DFT results

The reaction B-C + H2O → B-OH + H-C of one molecule with one B-C bond in amorphous SiBCN with 8 at.% H (Si28B24N54C8H10 model) (at one 1.61 Å bond picked as typical, with the attacked B bonded to 2 N and 1 C, and the leaving C to 1 B and 3 Si at angles of 102°, 110° and 132° to the bond) was studied in PBE0-D3(BJ) on r2SCAN+rVV10 geometries (remark: the glass is a bond-switching model; this glass's gap and easiest reactions may be those of defects), where its computed gap of the cell at Γ (before the molecule comes) equals 4.30 eV, its computed gap of the cell at Γ (with the molecule beside it, before it reacts) equals 4.30 eV and its computed gap of the cell at Γ (in the product) equals 4.31 eV.
An O atom (bonded to 3 Ga and 1 Zn; to 2 Ga and 1 Zn without the defect; 3.52 Å from the defect) at interstitial H (charge -1; as a hydroxyl; nearest metals Ga at 2.4 Å, Zn at 2.4 Å, Ga at 2.7 Å, Ga at 2.8 Å and Ga at 2.8 Å) in amorphous ternary oxide containing gallium and zinc in a mole ratio of 1 to 1 was studied in r2SCAN (remark: not checked against measurements; a learned potential made the glass; metals trap two of the electrons, and in HSE06 such forms are almost never as stable as charge +1; includes a lasting rearrangement of the glass; without the cell's charged background, about 0.2 eV higher per unit of positive charge; with the core hole its sign may differ), where its initial-state O 1s binding-energy shift (relative to its element's mean in the defect-free film) equals -0.49 eV and its initial-state O 1s binding-energy shift (relative to the same atom without the defect) equals -0.44 eV.
The reaction [C3H8Si]H* + RuO4 → [C3H8Si]ORuO2(OH)* at a full inhibitor layer of (dimethylamino)trimethylsilane (bound by SiMe3(NMe2) + H* → SiC3H9* + C2H7N; 2.8 per nm²) on OH-terminated amorphous SiO2 (4.1 OH nm⁻²) (1.45 nm² cell) was studied in optB88-vdW//r2SCAN+rVV10 (remark: not checked against measurements; an unconfirmed saddle; one patch of a glass that a learned potential made; the slab has a lower form), where its transition-state energy (relative to the separated reactants) equals 0.79 eV and its activation barrier (from the adsorbed state) equals 1.22 eV.
Within scalar-relativistic CCSD(T), an isolated pair of neutral Ca and Rb atoms (lowest electronic state found, relative to the separate atoms) (remark: not checked against measurements) is found to have an interaction energy (2.6 Å apart) of 2.122 eV, an interaction energy (2.8 Å apart) of 1.475 eV, an interaction energy (3 Å apart) of 0.978 eV, an interaction energy (3.25 Å apart) of 0.527 eV, an interaction energy (3.5 Å apart) of 0.232 eV and an interaction energy (3.75 Å apart) of 0.057 eV.